Simulation summary

| Crystal | Space group | Theory | Bulk modulus B0 [GPa] | measured |
|---|---|---|---|---|
| YAgSn | P-6m2 | PET-OMAD-S (machine-learned potential) | 72 | - |
| V4InGeN2 | P-6m2 | DFT (PBEsol) | 188 | - |
| FrYTe2 | P63/mmc | PET-MAD-S 1.6 (machine-learned potential) | 27 | - |
| Zr3In | P63/mmc | HSE03 | 101 | - |
| ZrTaNb2 | Fm-3m | PET-OMAD-S (machine-learned potential) | 133 | - |
| SrCaO2 | I41/amd | MACE-MPA-0 (machine-learned potential) | 93 | - |
| TiNb3V2Bi2 | I4mm | DFT (PBEsol) | 145 | - |
| LuRuSn | P4/nmm | DFT (PBEsol) | 97 | - |
| Pb3CdTeS3 | Pmmm | DFT (PBEsol) | 56 | - |
| Sc2RuPd | P4/mmm | DFT (PBEsol) | 142 | - |
| Ta2Nb2W4BC3 | Cm | DFT (PBEsol) | 282 | - |
| SrSnSe2 | R-3m | r2SCAN meta-GGA | 48 | - |
| Zn2LaAs2 | P-3m1 | HSE06 hybrid DFT | 72 | - |
| L10 titanium aluminide | - | DFT (PBEsol) | 121 | TiAl (γ, P4/mmm): bulk modulus = 111 GPa |
| HfTeHBr | R3m | rev-vdW-DF2 | 41 | - |
| Ga5As4Sb | I-4m2 | PET-OMat-S (machine-learned potential) | 56 | - |
| YCoH6 | R-3m | GAM | 70 | - |
| Al2CS | I-42d | PET-OMat-S (machine-learned potential) | 111 | - |
| Al2BNP2 | Cm | PET-MAD-S 1.6 (machine-learned potential) | 127 | - |
| CdSbP | P3m1 | rVV10 | 39 | - |
| ZrSiC2 | P63mc | PET-OMAD-S+D3(BJ) (machine-learned potential) | 168 | - |
| Hf4Nb4InGa | Cmmm | DFT (PBEsol) | 135 | - |
| YSbO4 | I41/amd | DFT (PBEsol) | 130 | - |
| Ca2MgPAs | Cmc21 | PET-OMat-S (machine-learned potential) | 46 | - |
| ZB indium phosphide | - | DFT (PBEsol) | 67 | bulk modulus = 71.1 GPa (zincblende, single crystal, 300 K, from measured elastic constants, ultrasonic wave velocities) |
| Sr2TiAlO6 | Fm-3m | DFT (PBEsol) | 173 | - |
| TaTi3C2N2 | P3m1 | PET-OMAD-S (machine-learned potential) | 260 | - |
| Ba2Pd3 | Immm | DFT (PBEsol) | 63 | - |
| NbNi2In | Fm-3m | DFT (PBEsol) | 187 | - |
| NbPdGe | P63mc | PET-MAD-S 1.6 (machine-learned potential) | 156 | - |
| β-ZrSi | Cmcm | PET-OMAD-S (machine-learned potential) | 133 | - |
| AgAuBr2Cl2 | P-1 | rVV10 | 23 | - |